ScLaO3 (P-6m2) | LDA (VWN) | electron effective mass 0.53 m_0
Hf2NbIrO8 (Cmm2) | DFT (PBEsol) (remark: doubtful) | electron effective mass 0.65 m_0
K3Rb5S4 (Pm) | optB88-vdW | electron effective mass 0.30 m_0
Zn2HgMgTe4 (R3m) | r2SCAN-L | electron effective mass 0.09 m_0
In2SrSe4 (I422) | optB88-vdW | electron effective mass 0.20 m_0
Mg5NiO6 (C2/m) | r2SCAN+rVV10 (remark: doubtful) | electron effective mass 4.66 m_0
TiHfSe4 (Pmn2_1) | GAM (remark: doubtful: the gap is so narrow that the bands may be inverted) | electron effective mass 0.63 m_0
MgTl2SnS4 (I-42m) | DFT (r2SCAN) | electron effective mass 0.36 m_0
Mg2AsN3 (Cmc21) | DFT (PBEsol) | electron effective mass 0.27 m_0
Na2Ga2SSe3 (C2) | HISS | electron effective mass 0.25 m_0
ScLuAs2O8 (I-4) | DFT (PBEsol) | electron effective mass 0.93 m_0
GaScN2 (R-3m), cell parameters taken from ScInN2 | SCAN | electron effective mass 0.35 m_0
AuAgLa2Ba2Se2Te4 (Amm2) | DFT (r2SCAN) | electron effective mass 0.70 m_0
Pd2RbK3O4 (Cm) | DFT (r2SCAN) (remark: doubtful) | electron effective mass 2.96 m_0
B4Se4ClF3 (Amm2) | MGGAC | electron effective mass 0.74 m_0
Sr2TlKBr6 (R3) | r2SCAN+rVV10 | electron effective mass 0.89 m_0